crystal  system  method  remark  result
unsupported 6-cation-layer (011) slab cleaved from ferroelectric o-ZrO2 (Pca21)  polar axis [001], positive face: F⁻ added, negative face: O → F, 1 each per 38 Å²  one-shot HSE06 on r2SCAN+rVV10 orbitals and geometries  not checked against measurements  γ_surf (mean of both faces, relative to the crystal and free HF and H2O at 0 K) 0.82 J/m²; formation energy relative to bulk monoclinic P21/c and gas-phase HF and H2O at 0 K 385.7 meV per cation; parent-crystal ΔE vs. bulk monoclinic (P21/c) 62.4 meV per cation
a free-standing (001) film of 6 cation layers cut from tetragonal (P42/nmc) Hf0.5Zr0.5O2  indexed on a 3.6 × 3.6 × 5.2 Å cell, Hf and Zr in alternate planes, with 2 NH3 taken up on each face per 26 Å² cell  PBEsol on r2SCAN+rVV10 geometries  not checked against measurements; it may have no barrier to the lower form; only metastable  γ_surf (mean of both faces, relative to the crystal and free NH3 at 0 K) 0.43 J/m²; formation energy relative to monoclinic P21/c bulk and gas-phase NH3 at 0 K 222.1 meV per cation; adsorption energy per NH3 relative to the bare film (negative if favorable) -0.769 eV
slab model of the monoclinic HfO2 (010) surface (P21/c, free-standing, 6 cation layers)  1 O per face in a 26 Å² surface unit cell, each replaced with 2 Cl  HSE06 on r2SCAN+rVV10 geometries  not checked against measurements  γ_surf (mean of both faces, relative to the crystal and free HCl and H2O at 0 K) 1.14 J/m²; formation energy relative to bulk monoclinic P21/c and gas-phase HCl and H2O at 0 K 312.4 meV per cation; E_sub per substitution of 2 Cl for one O on the pristine slab, using HCl and producing H2O (negative when energetically favoured) -0.479 eV; absolute difference in E_vac between the top and bottom surfaces 0.02 eV; IE shift vs. bare film (from bulk E_v, avg. of both faces) 0.31 eV
freestanding rutile-type TiO2 (P42/mnm) nanosheet with (110) faces and a thickness of 2 cation layers  before adsorption  LDA on r2SCAN+rVV10 geometries  not checked against measurements  γ_surf (mean of both faces) 0.66 J/m²; absolute difference in E_vac between the top and bottom surfaces 0.00 eV